Calculated properties

We ran ωB97M-V//ωB97X-D3(BJ) on the gas-phase reaction Si(OCH3)3(CH2CH2CH3) + Si(NH2)4 → Si(NH2)(OCH3)2(CH2CH2CH3) + Si(NH2)3(OCH3) (second reactant: a molecular model of an amino group; surface modeled: silicon nitride) and found that its Eckart tunneling correction factor for the highest transition state at 100 °C is 1, its Eckart tunneling correction factor for the highest transition state at 200 °C is 1, its Eckart tunneling correction factor for the highest transition state at 300 °C is 1 and its Eckart tunneling correction factor for the highest transition state at 400 °C is 1.